## underdense amorphous InGaZnO₄ of density 5.53 g/cm³, O atom (bonded to 2 In and 3 Zn; 3.65 Å from the defect) at interstitial H (charge -1; as H on metal; nearest metals In at 1.8 Å, In at 2.0 Å, In at 3.3 Å, Zn at 3.4 Å and Ga at 3.4 Å)
r2SCAN results
remark: not checked against measurements; a learned potential made the glass; usually not the lowest form at this charge; without the cell's charged background, about 0.2 eV higher per unit of positive charge; with the core hole its sign may differ
O 1s XPS binding energy shift (initial-state approximation) referenced to the mean of all O sites in the defect-free film: 0.08 eV
initial-state ΔBE(O 1s) vs. the same atom without the defect: -0.14 eV